Computed values

silicon diffusion via Si⁰-Si²⁺-O at the model A SiO2/Si(001) interface (entry 47, Si-Si bond length 2.36 Å, Si-O-Si bond angle 147°)
functional: r²SCAN (VASP, relaxed, arrangements: 3, force limit: 0.015)
hop reaction energy (EFS − EIS): -1.42 eV